First-principles data

Bi adatom at a close-packed Pt(100) step
functional: transition-state theory on RPBE with r²SCAN+rVV10's prefactor
remark: the same calculation in r2SCAN+rVV10 missed its lab check on barriers
single-path rate of adatom descent at the step via the hopping mechanism at 25 °C: 1.7e-05 s⁻¹
single-path rate of adatom descent at the step via the hopping mechanism at 100 °C: 0.045 s⁻¹
single-path rate of adatom descent at the step via the hopping mechanism at 250 °C: 360 s⁻¹
single-path rate of adatom descent at the step via the hopping mechanism at 400 °C: 51000 s⁻¹

Cu/Zr(0001) (single adatom, B step, triangular microfacet)
functional: transition-state theory on PBEsol
remark: the same calculation in r2SCAN+rVV10 missed its lab check on barriers
single-path rate of adatom descent at the step via the hopping mechanism at 25 °C: 0.10 s⁻¹
single-path rate of adatom descent at the step via the hopping mechanism at 100 °C: 49 s⁻¹
single-path rate of adatom descent at the step via the hopping mechanism at 250 °C: 55000 s⁻¹
single-path rate of adatom descent at the step via the hopping mechanism at 400 °C: 2.7e+06 s⁻¹